Calculated properties

With r²SCAN+rVV10, we obtain for one Ar atom in hydrogenated amorphous silicon carbon nitride (SiCN:H) with 39 at.% H (model composition Si36N22C28H54) (at rest in the lowest-energy site of one cell, centered 2.23 Å from the nearest atom of the pristine glass, shortest contact Ar–H 2.72 Å) (remark: the glass is a bond-switching model) a highest harmonic frequency of the guest (host atoms fixed) of 90 cm^-1, a 2nd highest harmonic frequency of the guest (host atoms fixed) of 70 cm^-1 and an ω_harm of the guest (3rd highest mode, fixed host) of 50 cm^-1.